Simulation summary

formula, symmetry, system, functional, remark, result, expt.
9R-BaO₃Ru, -, "N-on-O substitution (NO) (site 1 of 2), 1 out of 18", PBEsol, -, substitution energy E_sub 2.27 eV, -
C₆Hf₇N₂Ta, "Cm, #8", -, HISS, -, mean density of states in a window of roughly ±0.4 eV centred on EF 0.163 states/eV per atom, -
wurtzite-stannite Cu₂GeHgS₄, -, -, B1WC, -, computed widest gap in the density of states around EF 1.130 eV; computed E_LUMO − E_HOMO 1.130 eV, band gap = 1.6 eV (high-temperature orthorhombic)
CoRuTaZn, "F4̄3m, #216", -, LDA, doubtful: it includes the strain energy of another functional's geometry, E_form -0.30 eV/atom, -
AlGa₈Pd₆, "R3̄, #148", -, MACE-MPA-0 (machine-learned potential), -, elastic stiffness constant C44 29.03 GPa; Poisson's ratio νH in the Hill approximation 0.348; polycrystalline longitudinal sound velocity 4.315 km s⁻¹; polycrystalline shear wave velocity 2.083 km s⁻¹; ΘD (elastic) 273.0 K, -
Ge2SeTe, R3m, "(11-20) surface, 4.1 Å film", PBEsol, -, ionization potential 4.60 eV, -
C₄MoTi₂Zr, "R3m, #160", -, OFR2, -, mean density of states in a window of roughly ±0.4 eV centred on EF 0.286 states/eV per atom, -
In₂O₆SiZn, "R3̄, #148", "Cd-on-Zn substitution (CdZn), 1 out of 4", PBEsol, -, substitution energy E_sub 1.10 eV, -
Cu₃NbNiTi₃, "Pmm2, #25", -, r2SCAN, -, mean density of states in a window of roughly ±0.4 eV centred on EF 0.573 states/eV per atom; ΔH_mix relative to Ti₄NiCu₃ (Pmm2) and Nb₄NiCu₃ (Pmm2) -16.10 meV atom⁻¹, -
CrN₆Ti₅, "C2/m, #12", "W-on-Ti substitution (WTi) (site 3 of 3), 1 out of 15", MS-B86bl, not the ground state; doubtful: it includes the strain energy of another functional's geometry, substitution energy E_sub 3.67 eV, -
Mn₂O₆Ti, "P3̄1m, #162", "(101̄0) facet, slab thickness = 12.4 Å", PBEsol+U, not the ground state, magnetic moment 0.67 Bohr magnetons per atom, -
S₂Ti, "I4₁/amd, #141", "Sb-on-Ti substitution (SbTi), 1 out of 8", HSE06, -, substitution energy E_sub 4.03 eV, -
Al₃Hf₂W, "R3̄m, #166", "Si-on-Al substitution (SiAl), 1 out of 12", HSE06, -, substitution energy E_sub -0.17 eV, -
Hf2Zr2C3, P-1, -, PBEsol, -, mean density of states in a window of roughly ±0.4 eV centred on EF 0.336 states/eV per atom, -
CGaTi₃, "C2/m, #12", -, PBEsol, -, E_form -0.66 eV/atom, -
Hf2CoAl8, P4/mmm, "neutral Al vacancy (site 3 of 3), 33-atom cell, from the pure elements", PBEsol, -, defect formation energy 1.95 eV, -
C₄HfSiTi₂, "P3m1, #156", "(112̄0) facet, slab thickness = 8.4 Å", HISS, -, ionization potential 4.39 eV, -
tetragonal IrV, -, "Nb-on-Ir substitution (Nb(Ir)), 1 out of 16", vdW-DF3-opt1, -, mean density of states in a window of roughly ±0.4 eV centred on EF 0.969 states/eV per atom, -
AtBaBiSr, "R3m, #160", "neutral antisite Ba on the Sr sublattice (BaSr), 28-atom simulation cell", BEEF-vdW, -, computed widest gap in the density of states around EF 1.041 eV; computed E_LUMO − E_HOMO 1.041 eV, -
elpasolite CrF₆K₂Na, -, "(110) facet, slab thickness = 5.8 Å", HISS, -, largest single-site spin moment (m_max) 2.545 Bohr magnetons, -
FePdSb₂Ti₂, "I4̄2d, #122", -, BEEF-vdW, doubtful: it includes the strain energy of another functional's geometry, E_form -0.49 eV/atom, -
Fe₂Ge₂Yb, "I4/mmm, #139", "(100) facet, slab thickness = 7.7 Å", PBEsol, -, γ_surf 1.69 J m⁻², -
A15 AuTa₃, -, "Ir-on-Au substitution (IrAu), 1 out of 8", PET-MAD-S 1.6 (machine-learned potential), -, substitution energy E_sub -1.36 eV, -
AuCu, I41/amd, "(001) surface, 12.0 Å film", r2SCAN+D3(BJ)-ATM, -, γ_surf 1.47 J m⁻², -